Calculated properties

| Compound | Space group | Functional | Electron effective mass [m0] |
|---|---|---|---|
| C16H18Cs2N4O12V2 | P-1 | r2SCAN+rVV10 | 0.89 |
| CsLiP2O6 | Fdd2 | r2SCAN meta-GGA | 0.52 |
| titanium(III) chloride | C2/m | r2SCAN+U+rVV10 | 13.00 |
| KNaTeO4 | P2_1/m | r2SCAN meta-GGA | 0.67 |
| BeVF4 | Cmcm | r2SCAN+U | 2.80 |
| CsZnAcF6 | Imma | r2SCAN meta-GGA | 0.49 |
| SrRuO4F | C2/m | r2SCAN meta-GGA | 14.00 |
| CsKPdH4 | I-4m2 | r2SCAN meta-GGA | 0.81 |
| Fr2NaCuF6 | Fm-3m | r2SCAN meta-GGA | 7.70 |
| Gd3InS6 | Pnnm | r2SCAN meta-GGA | 0.69 |
| KAcPtO3 | C2/m | r2SCAN meta-GGA | 0.40 |
| GeP2Se6 | R3 | r2SCAN+rVV10 | 0.23 |
| Sr2CuMnO3S | P4/nmm | HSE06 hybrid DFT | 0.42 |
| yttrium oxycarbonate | Cmcm | r2SCAN meta-GGA | 1.20 |
| Cs3Hg2Br7 | Cmmm | r2SCAN+rVV10 | 0.28 |
| C30H26MnN4O4S2 | P-1 | r2SCAN+rVV10 | 13.00 |
| Li4TlBr5 | P3m1 | r2SCAN+rVV10 | 1.10 |
| CsRbFe2Se4 | C2 | r2SCAN+rVV10 | 4.70 |
| TlSrTbBr6 | P-31c | r2SCAN+rVV10 | 1.30 |
| Ba14Sn3As12 | R3 | r2SCAN+rVV10 | 4.80 |
| MgTa2Ir3Sb3 | Cc | r2SCAN meta-GGA | 0.64 |
| FrZn4P3 | P4/mmm | r2SCAN meta-GGA | 0.25 |
| K2LiLuSb2 | Ibam | r2SCAN+rVV10 | 1.20 |
| RbK2ZrF7 | Cm | r2SCAN meta-GGA | 0.86 |
| C9H18N4O5 | P2_1 | r2SCAN+rVV10 | 6.30 |
| K4SiSe4 | P4_2/nmc | r2SCAN+rVV10 | 0.38 |
| CoFeAlO4 | P4_1 | r2SCAN+U | 14.00 |
| Fr2U3S8 | C2/m | r2SCAN+rVV10 | 2.30 |
| NaLi2TcO4 | I-42m | r2SCAN meta-GGA | 8.60 |
| Mn2In2O7 | Fd-3m | r2SCAN+U | 0.40 |
| Cu3P4S3I3 | Pnma | r2SCAN+rVV10 | 2.50 |
| K4AgAuP2 | C2/m | r2SCAN+rVV10 | 0.34 |